First-principles data

- N in place of Si at the interface of C54-TiSi2(010) on Si(001), 1.35×10¹⁴ per cm²: HSE (remark: another sort of site lies lower; a nearly equal site gives another shift; an idealized interface; the same calculation in r2SCAN failed its lab check) dopant-induced shift of the electron Schottky barrier 0.32 eV
- orthorhombic SrZrO₃(010) with a Pb₂ZrTiO₆(110) [perovskite (100)] overlayer: r²SCAN+rVV10 work per unit area to separate the interface into two free surfaces 2.90 J/m^2, shortest distance across the interface 1.92 angstrom, interface dipole barrier 1.59 eV
- Ga₂S₃(010) with a TiAl₃(112) overlayer: r²SCAN+rVV10 shortest distance across the interface 2.28 angstrom
- LaTe on 3C-SiC(110): r²SCAN areal energy density of the interface 2.18 J/m^2
- crystalline Rh₃Mo/a-Al₂O₃ interface, interfacial oxygen 2 nm⁻²: r²SCAN with HSE06 band edges (remark: a learned potential made the glass; doubtful) hole Schottky barrier 3.41 eV
- SiGe(110) with a CuBr(110) overlayer: r²SCAN+rVV10 reversible work per unit area to separate the interface into two free surfaces 1.17 J/m^2, minimum film–substrate interatomic distance 2.20 angstrom, interface dipole potential step -0.03 eV
- ZrGe(001) with a Zr₅Si₃(0001) overlayer: r²SCAN+rVV10 work per unit area to separate the interface into two free surfaces 3.02 J/m^2, shortest distance across the interface 2.59 angstrom, ΔΦ (Zr₅Si₃ relative to ZrGe) -0.79 eV
- RbAlF₄(001) with a SrPd₂(100) overlayer: r²SCAN+rVV10 shortest distance across the interface 2.47 angstrom, interface dipole barrier 3.35 eV
- Cu(001)/rhombohedral perovskite-type LaAlO₃(10−14) interface: r²SCAN+rVV10 interface distance d_int 1.75 angstrom
- a-Y₀.₇Ca₀.₃O₁.₃₅ on a GaN substrate: r²SCAN (remark: a learned potential made the glass) insulator density 4.286 g cm⁻³, optical permittivity of the dielectric 3.585
- Ta₅B₆ contact to AlGaN₂(10-10): r²SCAN areal energy density of the interface 2.42 J/m^2
- Ta₅Sb₄ contact to O-terminated diamond(001): r²SCAN with HSE06 band edges (remark: this method failed its lab check) electron Schottky barrier 2.69 eV, hole Schottky barrier 2.60 eV